Relaxed structures from a DFT study of interstitial H near the interface of Si3N4 on the polar faces of Al0.25Ga0.75N

They can include metastable forms and reference structures, such as a clean host or a free molecule. Learned potentials proposed many of the starting structures, and made any amorphous part.

A periodic cell (Al20Ga55H22N146Si50, charge +1), relaxed in r2SCAN:
293
Lattice="11.4786 0 0 -0.4415 11.4701 0 -0.3003 -0.2072 23.7841" pbc="T T T"
H 7.259 10.33 0.007
N 10.195 1.204 0.468
N 0.041 6.628 0.535
N 9.173 4.406 0.672
N 6.989 1.982 0.765
N 3.829 2.722 0.822
N 0.751 3.526 0.83
N 6.086 5.029 0.753
N 3.089 5.807 0.841
N 2.127 8.9 0.823
N 10.561 9.682 0.803
N 4.304 11.084 0.767
N 1.635 0.421 0.928
N 8.296 7.372 0.902
N 5.238 8.046 0.883
N 7.464 10.427 0.992
Ga 8.74 2.493 1.235
Al 0.396 1.671 1.346
Ga 10.125 7.865 1.32
Al 9.246 10.97 1.3
Ga 6.536 0.282 1.416
Ga 3.359 0.887 1.427
Ga 5.694 3.184 1.39
Ga 10.938 4.869 1.396
Ga 7.842 5.573 1.435
Al 4.818 6.285 1.439
Ga 1.727 7.1 1.399
Al 0.832 10.197 1.399
Ga 2.551 4.025 1.473
Ga 6.991 8.641 1.529
Ga 3.904 9.345 1.485
N 8.788 2.515 3.24
N 9.226 10.937 3.217
N 0.36 1.758 3.259
N 5.658 3.321 3.342
N 10.961 4.845 3.303
N 4.787 6.319 3.328
N 1.752 7.096 3.342
N 10.104 7.841 3.277
N 0.861 10.071 3.306
N 6.524 0.208 3.36
N 3.487 0.96 3.37
N 2.579 4.084 3.38
N 7.815 5.55 3.354
N 6.94 8.608 3.433
N 3.893 9.322 3.404
Ga 1.682 0.444 3.917
Ga 10.095 1.241 3.935
Ga 6.998 2.012 3.929
Ga 9.193 4.284 3.948
Ga 10.544 9.651 3.924
Ga 3.907 2.752 3.985
Ga 0.795 3.518 3.965
Al 6.081 5.052 3.963
Al 3.037 5.828 3.976
Ga -0.043 6.605 3.988
Ga 8.329 7.344 3.971
Al 5.209 8.083 4.002
Al 2.138 8.862 3.99
Ga 7.453 10.435 3.962
Ga 4.343 11.149 4.029
N 6.099 5.048 5.842
N 1.692 0.458 5.882
N 10.095 1.228 5.883
N 6.984 1.96 5.893
N 3.89 2.754 5.918
N 0.777 3.545 5.909
N 9.25 4.301 5.891
N 2.995 5.844 5.862
N -0.027 6.56 5.928
N 8.334 7.36 5.901
N 5.187 8.124 5.875
N 2.161 8.846 5.883
N 10.535 9.651 5.87
N 7.42 10.455 5.909
N 4.366 11.128 5.974
Al 6.546 0.213 6.528
Ga 8.76 2.499 6.511
Ga 5.667 3.261 6.532
Ga 2.566 4.045 6.537
Al 10.981 4.802 6.52
Ga 7.871 5.558 6.494
Ga 4.778 6.322 6.53
Al 1.716 7.099 6.505
Ga 10.111 7.875 6.53
Ga 6.975 8.643 6.501
Al 3.892 9.364 6.52
Ga 0.829 10.144 6.548
Ga 9.209 10.916 6.539
Ga 3.451 0.963 6.562
Ga 0.382 1.735 6.557
N 6.536 0.215 8.428
N 8.757 2.501 8.448
N 10.992 4.79 8.41
N 7.825 5.552 8.424
N 1.725 7.096 8.383
N 6.944 8.624 8.44
N 3.922 9.327 8.405
N 3.422 1.001 8.519
N 0.417 1.7 8.521
N 5.63 3.284 8.484
N 2.61 4.005 8.485
N 4.828 6.315 8.476
N 10.106 7.909 8.466
N 0.847 10.19 8.515
N 9.212 10.913 8.486
Ga 9.199 4.311 9.028
Ga -0.041 6.601 9.031
Ga 8.314 7.359 9.014
Al 5.222 8.092 9.033
Ga 10.087 1.234 9.11
Ga 6.981 1.997 9.091
Al 3.899 2.755 9.106
Ga 0.839 3.515 9.137
Al 6.108 5.031 9.053
Ga 3.02 5.814 9.096
Ga 2.154 8.858 9.117
Ga 7.428 10.407 9.083
Ga 4.31 11.133 9.065
Al 1.718 0.453 9.168
Ga 10.559 9.692 9.19
N 9.195 4.312 10.949
N 6.13 4.999 10.943
N -0.016 6.641 10.949
N 8.344 7.38 10.92
N 5.212 8.087 10.915
N 3.904 2.763 11.002
N 2.966 5.84 11.038
N 7.432 10.41 11.041
N 4.264 11.048 11.002
N 1.687 0.453 11.09
N 10.07 1.295 11.051
N 7.04 1.98 11.059
N 0.819 3.493 11.131
N 2.181 8.805 11.079
N 10.559 9.753 11.205
Ga 10.967 4.865 11.53
Ga 6.466 0.166 11.588
Al 8.787 2.578 11.579
Ga 5.671 3.227 11.633
Ga 7.862 5.619 11.584
Ga 4.785 6.272 11.558
Ga 10.099 7.9 11.603
Ga 6.985 8.596 11.564
Al 3.93 9.268 11.609
Ga 3.476 0.966 11.712
Al 0.352 1.704 11.656
Al 1.671 7.069 11.677
Ga 2.605 4.055 11.785
Ga 9.131 11.024 11.756
Ga 0.944 10.116 11.869
H 0.229 1.505 13.233
H 3.718 1.121 13.289
N 6.096 0.007 13.42
N 8.944 2.944 13.385
N 10.795 5.2 13.454
N 8.076 5.77 13.498
N 5.009 6.11 13.454
N 1.397 7.15 13.548
N 9.995 7.817 13.495
N 6.982 8.283 13.45
N 4.06 8.693 13.556
N 5.579 3.141 13.726
N 2.955 4.274 13.657
N 9.025 -0.005 13.8
N 1.575 9.831 13.813
H 6.552 3.392 13.94
H -0.014 4.534 13.873
Si 9.149 4.565 13.936
Si 8.398 7.415 14.005
Si 5.491 7.618 14.043
H 4.263 9.628 13.95
Si -0.211 6.84 14.115
Si 4.559 4.655 14.211
H 0.444 2.651 14.296
Si 2.385 8.343 14.314
Si 5.61 1.343 14.446
H 9.323 10.969 14.351
Si 6.96 11.181 14.481
Si 8.841 1.72 14.565
N 0.553 3.388 15.006
N 7.263 1.382 15.145
Si 2.175 3.896 15.119
Si 0.897 10.605 15.106
N 1.527 0.807 15.377
N 10.671 10.648 15.532
N 9.204 4.321 15.605
N 3.373 2.739 15.711
N 8.468 7.855 15.714
N 4.661 0.465 15.77
N 10.095 1.836 15.772
N 5.691 7.653 15.755
N 6.591 10.176 15.787
N 4.714 4.836 15.945
N -0.378 6.792 15.87
Si 10.617 3.458 16.029
N 2.809 8.047 16.007
Si -0.099 0.809 16.133
Si 3.026 1.177 16.141
H 9.043 5.116 16.208
N 1.954 5.252 16.247
Si 7.038 8.587 16.292
Si 9.81 7.585 16.747
Si 4.373 7.93 16.746
N 1.287 10.025 16.75
Si 4.544 3.346 16.839
Si 5.271 10.863 16.773
H 6.427 2.066 16.922
Si 3.448 5.394 17.049
Si 0.504 5.751 17.003
Si -0.364 10.198 17.15
Si 2.512 9.168 17.447
N 4.248 9.576 17.389
N 11.076 4.209 17.473
N 5.704 2.368 17.583
H 6.814 6.043 17.692
N 2.599 1.35 17.793
N 10.307 8.914 17.797
N -0.143 0.315 17.862
N 9.404 6.434 17.944
N 6.862 0.12 18.03
N 4.055 6.702 17.952
N 7.089 8.765 18.008
N 3.499 4.008 18.059
H 2.031 0.617 18.189
N 0.614 6.739 18.448
H 8.765 2.137 18.472
Si 7.933 5.992 18.646
Si 7.378 10.358 18.732
Si 2.668 2.735 18.787
Si 10.068 3.884 18.91
Si 5.93 1.275 19.004
N 9.642 2.204 18.985
N 8.36 4.428 19.198
Si 10.571 6.511 19.224
N 2.111 8.85 19.19
Si 10.362 0.681 19.271
N 8.982 10.667 19.366
Si 10.118 9.294 19.497
Si 6.505 8.125 19.568
Si 4.279 6.284 19.667
N 4.984 -0.057 19.81
N 1.29 3.029 19.818
Si 1.612 7.271 19.79
N 10.931 4.978 19.946
N 3.791 2.316 19.996
N 5.43 4.911 20.025
N 2.573 5.864 20.145
N 7.503 6.863 20.102
N 4.897 7.924 20.126
N 6.39 2.481 20.233
N 9.912 7.768 20.177
N 6.642 9.754 20.172
Si 7.109 4.044 20.284
N 2.144 0.318 20.366
Si 1.72 10.064 20.433
Si 1.131 4.656 20.46
N -0.024 9.886 20.461
Si 3.776 0.748 20.643
Si 4.887 3.379 20.603
Si 4.787 9.738 20.651
Si 1.127 1.596 20.9
N 10.988 0.937 20.997
H -0.384 10.7 20.974
Si 8.696 7.378 21.316
N 0.716 7.374 21.429
H 0.179 8.243 21.387
N 3.141 9.875 21.531
Si 7.266 10.094 21.767
N 8.369 0.285 22.01
N 7.352 4.319 22.03
N 0.802 4.84 22.197
N 9.548 6.029 22.219
N 8.21 8.746 22.18
H 7.564 0.829 22.345
N 4.079 0.944 22.326
N 4.492 3.667 22.268
N 5.536 10.145 22.262
Si 9.81 1.254 22.36
N 1.666 2.298 22.391
N 10.116 3.042 22.375
H 5.468 6.143 22.394
Si -0.169 6.247 22.485
Si 8.961 4.406 22.681
Si 5.779 4.748 22.777
Si 4.053 10.827 22.799
Si 3.421 2.407 22.88
Si 0.367 3.348 22.884
H 2.73 5.556 23.603
H 4.984 7.921 23.648
H 1.894 8.677 23.584
H 10.202 9.451 23.563
H 7.942 7.331 23.674

A periodic cell (Al20Ga55H22N146Si50, charge -1), relaxed in r2SCAN:
293
Lattice="11.4786 0 0 -0.4415 11.4701 0 -0.3003 -0.2072 23.7841" pbc="T T T"
H 7.402 10.337 0.029
N 10.234 1.194 0.462
N 0.063 6.651 0.538
N 9.197 4.436 0.703
N 0.743 3.563 0.839
N 6.129 5.055 0.759
N 2.168 8.896 0.849
N 10.612 9.7 0.84
N 4.354 11.087 0.779
N 4.018 2.731 0.874
N 3.147 5.818 0.939
N 8.344 7.391 0.933
N 5.283 8.059 0.929
N 1.729 0.399 1.03
N 7.526 10.422 1.026
Al 0.487 1.687 1.252
N 7.14 1.978 1.267
Ga 8.9 2.512 1.317
Ga 2.634 4.073 1.333
Ga 10.18 7.877 1.339
Al 9.302 10.992 1.338
Ga 3.44 0.932 1.433
Ga 10.986 4.904 1.414
Ga 1.824 7.045 1.361
Al 0.895 10.184 1.443
Ga 6.584 0.233 1.488
Ga 7.873 5.596 1.466
Al 4.8 6.284 1.458
Ga 3.936 9.343 1.512
Ga 5.814 3.26 1.569
Ga 7.027 8.642 1.556
N 0.414 1.76 3.234
N 8.916 2.552 3.336
N 2.622 4.054 3.345
N 11.007 4.875 3.328
N 10.139 7.856 3.302
N 0.899 10.068 3.349
N 9.272 10.951 3.257
N 6.56 0.164 3.433
N 3.554 0.969 3.396
N 7.863 5.562 3.392
N 4.864 6.341 3.382
N 1.774 7.117 3.367
N 3.928 9.326 3.435
N 5.714 3.364 3.477
N 6.987 8.616 3.467
Ga 1.733 0.46 3.877
Ga 7.083 2.007 3.872
Ga 0.854 3.522 3.925
Al 3.074 5.819 3.896
Ga 10.586 9.659 3.943
Ga 10.185 1.253 3.965
Ga 3.933 2.772 3.994
Ga 9.261 4.318 3.989
Al 6.131 5.094 4.026
Ga 0.01 6.625 3.997
Ga 8.373 7.355 3.989
Al 5.25 8.09 4.023
Al 2.174 8.853 4.005
Ga 7.506 10.43 4
Ga 4.374 11.146 4.062
N 3.025 5.847 5.84
N 1.726 0.467 5.88
N 10.14 1.229 5.919
N 7.028 1.959 5.895
N 3.921 2.761 5.942
N 0.806 3.552 5.905
N 9.283 4.321 5.936
N 6.14 5.069 5.9
N 8.367 7.372 5.928
N 5.219 8.139 5.904
N 2.195 8.854 5.908
N 10.567 9.657 5.896
N 7.46 10.456 5.949
N -0.001 6.569 5.951
N 4.393 11.133 6.012
Al 6.579 0.225 6.529
Ga 8.791 2.503 6.507
Ga 5.707 3.259 6.518
Ga 2.594 4.058 6.519
Al 11.019 4.808 6.524
Ga 7.907 5.573 6.521
Ga 4.791 6.33 6.526
Al 1.75 7.098 6.492
Ga 10.144 7.882 6.541
Ga 7.004 8.649 6.518
Al 3.918 9.372 6.534
Ga 0.863 10.158 6.544
Ga 3.476 0.973 6.561
Ga 0.426 1.747 6.555
Ga 9.246 10.922 6.558
N 6.553 0.22 8.439
N 11.014 4.795 8.423
N 1.741 7.1 8.384
N 3.936 9.332 8.423
N 3.437 1.008 8.529
N 0.438 1.706 8.533
N 8.775 2.506 8.458
N 5.649 3.288 8.489
N 2.626 4.013 8.486
N 7.844 5.563 8.453
N 4.838 6.322 8.486
N 10.123 7.917 8.484
N 6.958 8.629 8.461
N 0.863 10.198 8.524
N 9.229 10.917 8.509
Ga 9.218 4.315 9.027
Al 6.119 5.035 9.048
Ga -0.024 6.606 9.029
Ga 8.33 7.368 9.024
Al 5.233 8.094 9.036
Ga 10.105 1.242 9.108
Ga 6.995 2.003 9.089
Al 3.915 2.763 9.097
Ga 0.859 3.521 9.134
Ga 3.032 5.819 9.092
Ga 2.166 8.862 9.112
Ga 7.441 10.414 9.087
Ga 4.324 11.141 9.061
Al 1.734 0.46 9.17
Ga 10.577 9.698 9.196
N 6.128 5.004 10.943
N 8.343 7.388 10.931
N 5.208 8.09 10.921
N 3.905 2.77 11
N 9.196 4.316 10.951
N 2.962 5.845 11.038
N -0.02 6.645 10.952
N 7.429 10.414 11.05
N 4.262 11.052 11.003
N 1.691 0.458 11.096
N 10.07 1.298 11.056
N 7.038 1.982 11.065
N 0.817 3.497 11.134
N 2.177 8.807 11.08
N 10.56 9.759 11.216
Ga 10.965 4.868 11.528
Ga 6.462 0.17 11.592
Al 8.783 2.581 11.572
Ga 5.671 3.234 11.633
Ga 7.86 5.623 11.577
Ga 4.781 6.272 11.553
Ga 10.096 7.906 11.608
Ga 6.978 8.601 11.566
Al 3.924 9.271 11.605
Ga 3.48 0.974 11.705
Al 0.352 1.708 11.652
Al 1.664 7.072 11.676
Ga 2.6 4.06 11.778
Ga 9.127 11.029 11.759
Ga 0.943 10.121 11.868
H 0.221 1.506 13.226
H 3.729 1.139 13.287
N 6.065 0.001 13.419
N 8.914 2.947 13.377
N 10.769 5.201 13.45
N 8.051 5.772 13.495
N 4.986 6.107 13.451
N 1.367 7.152 13.543
N 9.967 7.819 13.499
N 6.953 8.282 13.45
N 4.034 8.692 13.55
N 5.549 3.146 13.727
N 2.925 4.28 13.651
N 8.987 -0.004 13.798
N 1.558 9.833 13.804
H -0.044 4.534 13.875
Si 9.122 4.565 13.93
H 4.236 9.624 13.949
H 6.519 3.394 13.957
Si 8.367 7.415 14.007
Si 5.46 7.618 14.038
Si -0.24 6.84 14.116
Si 4.525 4.658 14.211
H 0.414 2.643 14.28
Si 2.356 8.343 14.309
Si 5.562 1.339 14.44
H 9.29 10.975 14.351
Si 6.923 11.183 14.489
Si 8.8 1.721 14.553
N 0.518 3.384 14.986
N 7.224 1.387 15.138
Si 2.136 3.9 15.108
Si 0.862 10.595 15.095
N 1.484 0.797 15.357
N 10.633 10.631 15.497
N 9.17 4.312 15.597
N 10.064 1.83 15.74
N 3.324 2.737 15.696
N 5.642 7.656 15.747
N 8.421 7.851 15.713
N 4.611 0.464 15.759
N 6.549 10.18 15.795
N 4.663 4.837 15.943
N -0.423 6.782 15.862
Si 10.586 3.447 16.016
N 2.761 8.044 15.993
Si -0.144 0.792 16.109
Si 2.974 1.177 16.133
H 9.012 5.102 16.209
N 1.906 5.256 16.227
Si 6.988 8.584 16.294
Si 9.764 7.569 16.744
Si 4.322 7.932 16.738
N 1.235 10.013 16.737
Si 4.484 3.347 16.834
Si 5.213 10.869 16.78
H 6.379 2.077 16.949
Si 3.391 5.395 17.048
Si 0.46 5.742 17
Si -0.421 10.185 17.126
N 4.187 9.576 17.375
N 11.043 4.198 17.455
Si 2.455 9.159 17.453
N 5.637 2.377 17.584
H 6.774 6.051 17.681
N -0.213 0.301 17.821
N 2.526 1.35 17.774
N 10.257 8.9 17.772
N 9.359 6.418 17.934
N 3.994 6.709 17.938
N 6.747 0.127 18.043
N 3.427 4.001 18.045
N 7.005 8.755 18.002
H 1.976 0.611 18.187
H 8.651 2.174 18.383
N 0.564 6.732 18.436
Si 7.882 5.997 18.647
Si 7.278 10.356 18.717
Si 2.621 2.717 18.797
N 9.548 2.203 18.859
Si 10.006 3.875 18.882
Si 5.783 1.296 19.035
Si 10.236 0.671 19.195
N 8.313 4.435 19.193
Si 10.529 6.486 19.224
N 2.051 8.841 19.187
N 8.89 10.642 19.283
Si 10.045 9.283 19.471
Si 6.445 8.123 19.574
Si 4.222 6.289 19.659
N 4.88 -0.082 19.831
Si 1.561 7.253 19.793
N 3.847 2.272 19.903
N 1.299 2.999 19.877
N 5.4 4.944 19.949
N 10.891 4.944 19.92
N 2.526 5.852 20.126
N 7.458 6.872 20.098
N 4.834 7.923 20.117
N 6.353 2.497 20.244
N 9.859 7.754 20.155
N 6.572 9.754 20.166
N 2.049 0.314 20.341
Si 7.082 4.048 20.296
N -0.104 9.876 20.439
Si 1.644 10.062 20.432
Si 4.84 3.438 20.547
Si 1.086 4.616 20.493
Si 3.665 0.751 20.659
Si 4.709 9.73 20.65
N 10.81 0.9 20.856
Si 0.954 1.541 20.93
H -0.478 10.709 20.913
Si 8.664 7.374 21.322
N 0.665 7.347 21.404
H 0.11 8.204 21.367
N 3.06 9.851 21.544
Si 7.197 10.084 21.767
N 8.301 0.269 22.025
N 7.315 4.373 22.027
H 7.485 0.852 22.229
N 4.479 3.803 22.182
N 0.718 4.779 22.19
N 9.523 6.041 22.228
N 8.166 8.751 22.164
N 3.971 0.896 22.322
Si 9.766 1.262 22.322
N 5.472 10.107 22.256
N 9.95 3.043 22.361
H 5.481 6.244 22.407
N 1.15 1.992 22.491
Si -0.179 6.219 22.505
Si 8.912 4.418 22.699
Si 5.776 4.844 22.771
Si 4 10.786 22.805
Si 0.235 3.284 22.881
Si 4.395 2.34 23.075
H 5.833 2.155 23.267
H 1.938 8.686 23.611
H 10.281 9.483 23.599
H 7.982 7.336 23.705
H 5.011 7.923 23.693

A periodic cell (Al20Ga55H22N146Si50, charge -1), relaxed in r2SCAN:
293
Lattice="11.4786 0 0 -0.4415 11.4701 0 -0.3003 -0.2072 23.7841" pbc="T T T"
H 7.337 10.305 0.023
N 10.214 1.189 0.461
N 0.053 6.636 0.541
N 9.19 4.413 0.679
N 7.034 1.972 0.792
N 0.737 3.52 0.83
N 6.119 5.028 0.781
N 2.14 8.911 0.847
N 10.582 9.681 0.829
N 4.324 11.074 0.789
N 3.908 2.643 0.931
N 8.322 7.371 0.929
N 5.276 8.05 0.916
N 1.664 0.411 0.998
N 7.496 10.421 1.013
N 3.127 5.865 1.087
Ga 8.777 2.495 1.236
Al 0.429 1.681 1.337
Ga 10.155 7.857 1.333
Al 9.273 10.974 1.316
Ga 6.554 0.274 1.414
Ga 5.719 3.169 1.398
Ga 2.623 4.089 1.358
Ga 10.971 4.871 1.398
Ga 1.787 7.076 1.394
Al 0.857 10.19 1.431
Ga 3.398 0.88 1.465
Ga 7.857 5.569 1.455
Al 4.812 6.282 1.474
Ga 7.011 8.637 1.549
Ga 3.923 9.328 1.492
N 9.245 10.94 3.237
N 0.368 1.758 3.268
N 8.811 2.516 3.256
N 10.978 4.851 3.314
N 10.112 7.845 3.296
N 0.87 10.071 3.341
N 6.544 0.203 3.372
N 3.506 0.94 3.421
N 5.692 3.322 3.371
N 2.589 4.052 3.377
N 7.849 5.548 3.38
N 4.869 6.335 3.394
N 1.731 7.128 3.391
N 3.913 9.315 3.425
N 6.966 8.618 3.459
Ga 1.694 0.448 3.91
Ga 10.117 1.247 3.941
Ga 7.015 2.012 3.926
Ga 0.833 3.523 3.945
Al 3.057 5.825 3.862
Ga 10.559 9.649 3.933
Ga 3.913 2.76 3.962
Ga 9.223 4.284 3.951
Al 6.112 5.052 3.982
Ga -0.025 6.611 3.996
Ga 8.346 7.343 3.979
Al 5.235 8.081 4.021
Al 2.151 8.86 4.005
Ga 7.473 10.439 3.968
Ga 4.362 11.139 4.04
N 3.009 5.846 5.827
N 1.699 0.46 5.896
N 10.107 1.227 5.898
N 7.001 1.954 5.906
N 3.906 2.752 5.923
N 0.785 3.545 5.914
N 9.264 4.299 5.907
N 6.121 5.042 5.869
N -0.025 6.558 5.949
N 8.346 7.36 5.919
N 5.203 8.133 5.902
N 2.176 8.856 5.907
N 10.544 9.651 5.888
N 7.434 10.456 5.925
N 4.383 11.126 5.996
Al 6.559 0.213 6.532
Ga 3.462 0.967 6.549
Ga 8.771 2.498 6.511
Ga 5.677 3.255 6.525
Ga 2.582 4.056 6.502
Al 10.994 4.799 6.518
Ga 7.885 5.556 6.498
Ga 4.778 6.317 6.504
Al 1.734 7.092 6.479
Ga 10.123 7.873 6.534
Ga 6.987 8.644 6.504
Al 3.904 9.367 6.527
Ga 0.841 10.148 6.548
Ga 9.222 10.917 6.543
Ga 0.396 1.742 6.552
N 6.543 0.215 8.438
N 10.997 4.789 8.418
N 7.832 5.554 8.436
N 1.732 7.095 8.376
N 3.926 9.328 8.418
N 3.426 1.001 8.521
N 0.422 1.701 8.53
N 8.762 2.501 8.457
N 5.636 3.282 8.49
N 2.616 4.007 8.475
N 4.831 6.314 8.472
N 10.111 7.911 8.477
N 6.95 8.626 8.451
N 0.85 10.191 8.525
N 9.217 10.914 8.497
Ga 9.205 4.311 9.026
Al 6.109 5.031 9.043
Ga -0.033 6.602 9.022
Ga 8.319 7.359 9.013
Al 5.225 8.088 9.025
Ga 10.093 1.236 9.108
Ga 6.984 1.998 9.089
Al 3.901 2.757 9.094
Ga 0.849 3.517 9.125
Ga 3.025 5.813 9.082
Ga 2.157 8.855 9.108
Ga 7.432 10.408 9.084
Ga 4.312 11.136 9.06
Al 1.723 0.454 9.164
Ga 10.564 9.693 9.19
N 9.193 4.313 10.95
N 6.126 5.001 10.94
N -0.02 6.642 10.946
N 8.341 7.382 10.923
N 5.207 8.086 10.913
N 3.901 2.765 10.997
N 2.962 5.842 11.032
N 7.428 10.41 11.047
N 4.26 11.049 11.003
N 1.687 0.454 11.091
N 10.067 1.295 11.054
N 7.037 1.98 11.062
N 0.816 3.495 11.129
N 2.176 8.805 11.078
N 10.557 9.755 11.211
Ga 10.965 4.866 11.523
Ga 6.461 0.167 11.589
Al 0.351 1.706 11.649
Al 8.783 2.578 11.574
Ga 5.667 3.23 11.628
Ga 7.857 5.62 11.577
Ga 4.78 6.271 11.552
Ga 10.095 7.901 11.6
Ga 6.978 8.595 11.56
Al 3.924 9.267 11.602
Ga 3.475 0.969 11.705
Al 1.666 7.07 11.673
Ga 2.601 4.058 11.777
Ga 9.127 11.025 11.758
Ga 0.942 10.117 11.867
H 0.227 1.507 13.226
H 3.717 1.128 13.284
N 6.081 0.006 13.419
N 8.928 2.945 13.379
N 10.78 5.203 13.448
N 4.997 6.109 13.449
N 6.964 8.282 13.446
N 8.062 5.772 13.494
N 1.38 7.153 13.543
N 9.978 7.819 13.493
N 4.045 8.693 13.552
N 5.563 3.143 13.723
N 2.94 4.28 13.65
N 9.007 -0.006 13.801
N 1.565 9.833 13.813
H 6.535 3.392 13.944
H -0.031 4.536 13.87
Si 9.134 4.566 13.928
H 4.248 9.626 13.948
Si 8.379 7.418 14.005
Si 5.473 7.619 14.041
Si -0.228 6.843 14.114
Si 4.541 4.657 14.21
H 0.434 2.648 14.283
Si 2.369 8.343 14.315
Si 5.587 1.341 14.445
H 9.308 10.973 14.355
Si 6.941 11.182 14.486
Si 8.822 1.721 14.559
N 0.537 3.39 14.989
N 7.245 1.385 15.14
Si 2.157 3.902 15.113
Si 0.882 10.603 15.107
N 1.508 0.805 15.374
N 10.655 10.643 15.519
N 9.185 4.317 15.595
N 3.35 2.74 15.697
N 8.442 7.86 15.71
N 4.636 0.461 15.76
N 10.084 1.835 15.75
N 5.664 7.656 15.751
N 6.567 10.176 15.788
N 4.689 4.838 15.94
N -0.402 6.794 15.863
Si 10.603 3.456 16.015
N 2.786 8.044 16.002
Si -0.12 0.804 16.128
Si 3.004 1.182 16.143
H 9.027 5.109 16.205
N 1.93 5.259 16.234
Si 7.01 8.586 16.299
Si 9.785 7.585 16.744
N 1.263 10.02 16.748
Si 4.513 3.347 16.838
Si 4.348 7.927 16.751
Si 5.239 10.864 16.777
H 6.401 2.069 16.931
Si 0.481 5.752 17.001
Si 3.421 5.397 17.051
Si -0.389 10.197 17.145
N 4.216 9.576 17.384
N 11.057 4.211 17.452
Si 2.483 9.16 17.458
N 5.664 2.365 17.577
H 6.788 6.057 17.681
N -0.181 0.313 17.846
N 2.587 1.361 17.789
N 10.278 8.914 17.784
N 9.376 6.437 17.933
N 6.802 0.114 18.032
N 3.463 4.008 18.044
N 4.031 6.702 17.953
N 7.038 8.757 18.01
H 2.081 0.607 18.227
N 0.584 6.743 18.438
H 8.668 2.163 18.504
Si 7.901 6.003 18.641
Si 7.321 10.35 18.732
Si 2.655 2.738 18.806
N 9.595 2.208 18.917
Si 10.029 3.886 18.881
Si 5.876 1.278 19.018
Si 10.293 0.68 19.239
N 8.332 4.436 19.17
Si 10.543 6.508 19.221
N 2.083 8.842 19.189
N 8.929 10.658 19.327
Si 10.078 9.293 19.487
Si 6.456 8.122 19.586
Si 4.255 6.259 19.683
N 4.931 -0.031 19.84
N 1.263 3.014 19.813
Si 1.587 7.257 19.797
N 10.894 4.969 19.914
N 3.792 2.33 19.998
N 5.414 4.892 20.004
N 2.539 5.844 20.128
N 7.475 6.867 20.097
N 4.854 7.916 20.141
N 6.416 2.47 20.206
N 9.874 7.768 20.165
N 6.59 9.756 20.174
N 2.101 0.32 20.319
Si 7.106 4.046 20.283
N -0.06 9.882 20.442
Si 1.689 10.073 20.426
Si 1.082 4.631 20.465
Si 4.916 3.352 20.638
Si 3.716 0.777 20.698
Si 4.735 9.763 20.675
N 10.898 0.912 20.93
Si 1.039 1.556 20.88
H -0.428 10.703 20.942
Si 8.67 7.378 21.324
N 0.688 7.36 21.409
H 0.145 8.224 21.369
N 3.099 9.904 21.537
Si 7.211 10.105 21.773
N 8.327 0.284 22.017
N 7.371 4.334 22.014
N 0.713 4.803 22.166
N 9.537 6.045 22.223
N 8.167 8.755 22.166
Si 9.774 1.251 22.348
N 4.66 3.585 22.292
N 5.488 10.188 22.265
H 7.531 0.83 22.369
N 3.953 1.004 22.376
N 1.48 2.137 22.395
N 10.059 3.023 22.362
H 5.513 6.146 22.411
Si -0.173 6.235 22.503
Si 8.959 4.405 22.682
Si 5.808 4.748 22.804
Si 4.007 10.902 22.821
Si 0.327 3.305 22.882
Si 3.309 2.591 22.977
H 2.605 3.918 23.228
H 1.909 8.688 23.609
H 10.245 9.459 23.588
H 7.958 7.312 23.701
H 5.004 7.895 23.679
